DFT-HSE06 predicts that the (101) face of CaV₂Ga₄ in I4/mmm (4.0 Å film) has a calculated band-gap energy of 0.00 eV.
DFT-r2SCAN gives the (100) surface of Be2HgZn3S6 in C2 (5.6 Å film) a calculated band-gap energy of 2.68 eV.
MS1 gives a thin (110)-oriented layer of V₅Cr₃ (about 8 Å thick) a calculated band-gap energy of 0.00 eV.
DFT-HSE06 gives the (100) face of La₃B₂N₄ in Immm (7.2 Å film) a calculated band-gap energy of 0.00 eV.
DFT-HSE06 predicts that NaBa₃SrTa₃O₁₂ in R3̄m has a calculated band-gap energy of 4.65 eV.
TM predicts that Pd₂NiSn in P4/mmm has a calculated band-gap energy of 0.00 eV.
DFT-PBEsol gives the (101) face of Ti₅Ga₃ in I4/mcm (11.1 Å film) a calculated band-gap energy of 0.00 eV.
DFT-HSE06 predicts that Pd₂Sn₂Te₇Se in P1 has a calculated band-gap energy of 0.00 eV.
mBEEF gives WMoCr in P4/nmm a calculated band-gap energy of 0.00 eV.
DFT-PBEsol gives a (101) film of Nb4CrSi3 (about 9 Å thick) a calculated band-gap energy of 0.00 eV.
HSEsol gives BaPd₂InGe in P4/nmm a calculated band-gap energy of 0.00 eV.
DFT-HSE06 predicts that the (112̄0) face of AuCoO₂ in R3̄m (10.0 Å film) has a calculated band-gap energy of 0.66 eV.